Calculated properties

ZnSb2 (space group P21/c), (001)-oriented surface, 12.9 Å slab | r2SCAN meta-GGA | surface energy: 0.51 J/m2
Pt4Ag (space group C2/m), (001)-oriented surface, 17.9 Å slab | DFT-LDA (remark: doubtful: it includes the strain energy of another functional's geometry) | surface energy: 2.48 J/m2
PdAuNiSn2 (space group P3m1), (11-20)-oriented surface, 8.7 Å slab | MACE-MPA-0 (machine-learned potential) | surface energy: 0.75 J/m2
Cs2KCrBr6 (space group Fm-3m), (110)-oriented surface, 11.8 Å slab | r2SCAN meta-GGA | surface energy: 0.19 J/m2
Ag3Te2 (space group P-421m), (001)-oriented surface, 20.5 Å slab | PET-OMAD-S (machine-learned potential) | surface energy: 0.27 J/m2
SrTeO4 (space group Pbcn), (001)-oriented surface, 7.6 Å slab | HSE06 hybrid DFT | surface energy: 0.86 J/m2
Cs2PbF2Cl2 (space group I4/mmm), (100)-oriented surface, 12.2 Å slab | GGA-PBEsol | surface energy: 0.19 J/m2
Ag4Al5 (space group I4/mmm), (100)-oriented surface, 4.3 Å slab | PET-OMat-S (machine-learned potential) | surface energy: 0.87 J/m2
Ir2Rh (space group Immm), (001)-oriented surface, 16.2 Å slab | GGA-PBEsol | surface energy: 3.59 J/m2
RuRh2Pt6 (space group C2/m), (001) surface, 7.8 Å film | DFT-LDA (remark: doubtful: it includes the strain energy of another functional's geometry) | surface energy: 2.90 J/m2
Ti3Mo2 (space group R-3m), (0001)-oriented surface, 18.3 Å slab | EAM (force field) | surface energy: 1.81 J/m2
ZrNb2C3 (space group Immm), (010)-oriented surface, 9.0 Å slab | GGA-PBEsol | surface energy: 1.63 J/m2